Simulation summary

Calculations on the gas-phase dissociative ionization e⁻ + Zr(NH2) → Zr + NH2⁺ + 2 e⁻ with PBE0-D3(BJ)//ωB97X-D3(BJ) (remark: not checked against measurements; a ground state's spin is unsure; an atom's spin-orbit lowering may be too small) yield a thermochemical onset at 0 K of 15.10 eV.